compound & space group & system & theory & remark & ΔE_f [eV] \\
\hline
Cd4SSe2Te & Pma2 & neutral Te on the Se site (site 2 of 2), 32-atom cell, from the pure elements & PET-OMAD-S (machine-learned potential) & - & 0.44 \\
MgZnSnO4 & Imma & neutral Mg on the Sn site, 28-atom cell, from the pure elements & SevenNet-0 (machine-learned potential) & - & 0.99 \\
MgSc2Au4In & R-3m & neutral In on the Au site (next to 6 Au, 1 In, 3 Mg and 4 Sc), 32-atom cell, from the pure elements & DFT-PBEsol & - & 0.76 \\
Cd6SSe4Te & Cm & neutral S-on-Se antisite (site 1 of 4), 36-atom cell, from the pure elements & r²SCAN+SOC & doubtful: it includes the strain energy of another functional's geometry & -0.10 \\
Au2Ag7InSn2 & Amm2 & neutral Sn vacancy (next to 6 Ag, 2 In and 4 Sn), 36-atom cell, from the pure elements & DFT-r2SCAN & doubtful & -0.99 \\
Mo2CoNi & I4/mmm & neutral B interstitial, 32-atom cell, from the pure elements & r²SCAN+rVV10 & doubtful: it includes the strain energy of another functional's geometry & 0.20 \\
Cd4ZnS4Te & Imm2 & neutral Cd interstitial, 30-atom cell, from the pure elements & DFT (LDA) & doubtful: it includes the strain energy of another functional's geometry & 1.78 \\
V2PdCu & P4/mmm & neutral V vacancy, 32-atom cell, from the pure elements & r²SCAN+rVV10 & - & 1.79 \\
KNa2LaCl6 & R3 & neutral vacant Cl site (site 2 of 2), 30-atom cell, from the pure elements & DFT-HSE06 & doubtful: it includes the strain energy of another functional's geometry & 4.50 \\
WPt2Ge3 & Pmc21 & neutral Pt on the Ge site (next to 2 Pt and 4 W), 24-atom cell, from the pure elements & DFT-r2SCAN & - & 1.42 \\
Ga4PAs2Sb & P-4m2 & neutral vacant Sb site, 32-atom cell, from the pure elements & WC & doubtful: it includes the strain energy of another functional's geometry & 2.47 \\
SrNiCu2 & R3m & neutral vacant Cu site (site 2 of 2), 32-atom cell, from the pure elements & DFT-HSE06 & doubtful: it includes the strain energy of another functional's geometry & 0.68 \\
Ba2Au3Zn4Sn & P-4m2 & neutral C interstitial, 30-atom cell, from the pure elements & DFT-r2SCAN & - & 2.52 \\
NbW3S6Se2 & Imm2 & neutral vacant W site (next to 3 S and 3 Se), 24-atom cell, from the pure elements & PET-OMat-S (machine-learned potential) & doubtful: it includes the strain energy of another functional's geometry & 5.22 \\
Zr6RuSn2 & P-62m & neutral vacant Sn site, 27-atom cell, from the pure elements & DFT-PBEsol & - & 3.60 \\
Pb2Bi2S3Po2 & P-3m1 & neutral Pb on the S site (next to 3 Bi and 3 Pb), 36-atom cell, from the pure elements & r²SCAN+rVV10 & - & 3.05 \\